First-principles data

gas-phase ligand exchange WH2Cp2 + Al(CH3)2Cl → WHCp2Cl + AlH(CH3)2 by ωB97X-D3(BJ) → entropy of activation at 298 K and 1 bar (singlet pathway, from separated reactants) -188.2 J/(mol K), vibrational zero-point component of Δ‡H on the singlet PES referenced to the separated reactants 0.7 kJ/mol
*SiF2CH3 → *SiFCH3 + *F on the Co/Si-terminated CoSi(100) facet by harmonic transition-state theory on rev-vdW-DF2 (remark: this method missed its lab check on barriers; no saddle was found on the path) → log10 of the forward rate coefficient in s⁻¹ at 200 °C 8.8, log10 of the forward rate coefficient in s⁻¹ at 300 °C 9.7, log10 of the forward rate coefficient in s⁻¹ at 400 °C 10.4